monoclinic intermetallic TaMo [C2/m], (100) face, slab thickness = 7.9 Å by LDA (remark: doubtful: it includes the strain energy of another functional's geometry) -> surface formation energy 3.44 J m-2
rhombohedral intermetallic AgCu<sub>2</sub>Al<sub>4</sub> [R-3m], (0001) face, slab thickness = 15.3 Å by PBEsol -> surface formation energy 0.87 J m-2
hexagonal intermetallic ZrAuGa [P6<sub>3</sub>mc], (11-20) face, slab thickness = 6.5 Å by r2SCAN -> surface formation energy 1.83 J m-2
hexagonal intermetallic Mg<sub>3</sub>YSc<sub>3</sub> [P6<sub>3</sub>/m], (0001) face, slab thickness = 5.2 Å by HSE06 (remark: doubtful: it includes the strain energy of another functional's geometry) -> surface formation energy 1.04 J m-2
Li2RbF3 [I4/mmm], (100)-oriented surface, 9.6 Å thick film by HSE06 -> surface formation energy 0.38 J m-2
monoclinic bismuth indium gallium sulfide BiIn<sub>2</sub>GaS<sub>6</sub> [P2<sub>1</sub>/m], (010) face, slab thickness = 5.7 Å by HISS+SOC (remark: doubtful: it includes the strain energy of another functional's geometry) -> surface formation energy 0.45 J m-2
Ga7Al3 [C2/m], (100) surface, 7.4 Å film by r2SCAN -> surface formation energy 0.69 J m-2
tetragonal intermetallic Pd<sub>2</sub>CuAl [I4/mmm], (100) face, slab thickness = 8.0 Å by PET-MAD-S 1.6 (machine-learned potential) -> surface formation energy 1.68 J m-2
tetragonal intermetallic LaNiGa<sub>3</sub> [I-4m2], (100) face, slab thickness = 8.4 Å by r2SCAN -> surface formation energy 1.11 J m-2
Y2PtTe [R3m], (11-20) surface, 12.4 Å film by PET-OMAD-S (machine-learned potential) -> surface formation energy 1.00 J m-2
orthorhombic intermetallic ZrAu<sub>3</sub> [Pmmn], (100) face, slab thickness = 7.2 Å by HSE06 (remark: doubtful: it includes the strain energy of another functional's geometry) -> surface formation energy 1.42 J m-2
trigonal HgZn<sub>2</sub>S<sub>2</sub>Se [P3m1], (11-20) face, slab thickness = 9.9 Å by r2SCAN+SOC (remark: doubtful: it includes the strain energy of another functional's geometry) -> surface formation energy 0.34 J m-2
tetragonal Hf<sub>3</sub>NbCN<sub>2</sub> [I4mm], (100) face, slab thickness = 6.7 Å by PBEsol -> surface formation energy 1.80 J m-2
Ba2MgAu [P4/mmm], (110) surface, 5.7 Å film by PBEsol -> surface formation energy 0.41 J m-2
tetragonal intermetallic Rh<sub>5</sub>Pt [P4/mmm], (110) face, slab thickness = 7.6 Å by PET-OMAD-S (machine-learned potential) -> surface formation energy 2.54 J m-2
trigonal HfTiAsP [P-3m1], (11-20) face, slab thickness = 5.4 Å by PET-MAD-S 1.6 (machine-learned potential) -> surface formation energy 1.83 J m-2